First-principles data

| Crystal | Space group | System | Theory | Remark | Formation energy E_f [eV] |
|---|---|---|---|---|---|
| Ba2CN2I2 | C2/m | neutral I on the C site, 28-atom simulation cell, with respect to the elemental phases | DFT-LDA | doubtful: it includes the strain energy of another functional's geometry | 4.19 |
| CoMn2V3 | P4/mmm | neutral Mn on the Co site, 24-atom simulation cell, with respect to the elemental phases | DFT (PBEsol) | - | -0.47 |
| V4C2Si | Cmcm | neutral vanadium monovacancy (3-fold site), 42-atom simulation cell, with respect to the elemental phases | DFT (PBEsol) | - | 3.45 |
| Mo4S7Te | P3m1 | neutral S vacancy (site 3 of 7), 36-atom cell, from the pure elements | HSE06+D3(BJ) | doubtful: it includes the strain energy of another functional's geometry | 3.95 |
| Pt3HfS3Se5 | Cm | neutral Pt monovacancy (site 2 of 3), 24-atom simulation cell, with respect to the elemental phases | rVV10 | doubtful: it relaxed to a cell whose proportions differ from the given one's by over 8% | 3.14 |
| BiIn2Ni6Sb | P-6m2 | neutral Ni monovacancy (next to 2 In, 6 Ni and 3 Sb), 30-atom simulation cell, with respect to the elemental phases | MACE-MPA-0 (machine-learned potential) | - | 0.16 |
| HgZn2SeTe2 | P3m1 | neutral Cu interstitial, 36-atom cell, from the pure elements | DFT-LDA | doubtful: it includes the strain energy of another functional's geometry | 1.30 |
| Hg5CdSTe5 | Cm | neutral H at an interstitial site, 36-atom simulation cell, with respect to the elemental phases | r2SCAN meta-GGA | doubtful | 0.61 |
| In2YRbCl6 | R3 | neutral H at an interstitial site, 30-atom simulation cell, with respect to the elemental phases | r2SCAN meta-GGA | doubtful: it includes the strain energy of another functional's geometry | 1.54 |
| Al3Ga4As6Sb | Cm | neutral As on the Al site (site 1 of 3), 56-atom simulation cell, with respect to the elemental phases | r2SCAN meta-GGA | - | 2.41 |
| VTi3Te8 | R-3m | neutral N at an interstitial site, 24-atom simulation cell, with respect to the elemental phases | rVV10 | - | 0.16 |
| Sn3GeS2Se6 | P3m1 | neutral Ge on the S site (site 1 of 2), 36-atom simulation cell, with respect to the elemental phases | r²SCAN+D3(BJ) | - | 3.07 |
| SnPb5SSe5 | P1 | neutral Se monovacancy (site 2 of 5), 36-atom simulation cell, with respect to the elemental phases | PET-OMat-S (machine-learned potential) | - | 2.28 |
| NbWIr6 | P-6m2 | neutral Ir vacancy (site 1 of 2), 24-atom cell, from the pure elements | r2SCAN meta-GGA | - | 2.76 |
| La2Pt3InSi4 | P-4m2 | neutral Pt vacancy (5-fold site), 30-atom cell, from the pure elements | DFT (PBEsol) | - | 2.62 |
| Zn5NbHf4 | P4/mmm | neutral Nb on the Zn site (site 2 of 3), 40-atom simulation cell, with respect to the elemental phases | r2SCAN meta-GGA | - | -0.11 |
| HfPt6Ga | P4/mmm | neutral Pt vacancy (next to 4 Ga and 8 Pt), 32-atom cell, from the pure elements | DFT (PBEsol) | - | 1.46 |
| Au2Ag5Al | Pbam | neutral Ag-on-Al antisite, 32-atom cell, from the pure elements | PET-MAD-S 1.6 (machine-learned potential) | - | 0.34 |
| Pb2AgLiCl6 | R3 | neutral O at an interstitial site, 40-atom simulation cell, with respect to the elemental phases | MACE-MPA-0 (machine-learned potential) | - | 0.61 |
| Ag2CdSnSe4 | Pm | neutral Sn-on-Cd antisite, 32-atom cell, from the pure elements | SevenNet-l3i5+D3(BJ) (machine-learned potential) | - | -0.14 |
| Zn6Zr2Ca | P6/mmm | neutral Zn monovacancy, 27-atom simulation cell, with respect to the elemental phases | vdW-DF3-opt2 | doubtful: it includes the strain energy of another functional's geometry | 1.69 |
| Fe4ZrP2 | P42/mnm | neutral Fe on the Zr site, 28-atom simulation cell, with respect to the elemental phases | optB88-vdW | doubtful: it includes the strain energy of another functional's geometry | 3.68 |
| Cu3Zn | C2/m | neutral Zn vacancy, 32-atom cell, Zn-rich | SOGGA11 | doubtful: it includes the strain energy of another functional's geometry | 0.53 |
| Ga7As5Sb2 | P1 | neutral Ga on the As site (site 3 of 5), 28-atom simulation cell, with respect to the elemental phases | AM05 | doubtful: it includes the strain energy of another functional's geometry | 1.56 |